{"formula": "PtZr2S3Te3", "sg": "Cm, no. 8", "xc": "DFT (LDA)", "V/N [Å³ per atom]": 22.6}